First-principles data

crystal & system & functional & remark & result \\
\hline
an adlayer of CH3C on Al-terminated NiAl(100) & 1.0 nm² cell & r2SCAN+rVV10//rev-vdW-DF2 & not checked against measurements & mean formation energy per adsorbate (7.0 per nm², against CH4(g) and H2(g)) 2.24 eV; mean formation energy per adsorbate (8.0 per nm², against CH4(g) and H2(g)) 2.30 eV \\
Al-terminated Ni$_2$Al$_3$(10$\bar{1}$1) with an adlayer of Ni atoms & surface cell area 1.21 nm² & rev-vdW-DF2 & not checked against measurements; lies above a mixture of thinner and denser layers in rev-vdW-DF2 & mean formation energy per adsorbate (14.9 per nm², against Ni(s)) -0.07 eV; mean formation energy per adsorbate (16.5 per nm², against Ni(s)) -0.04 eV \\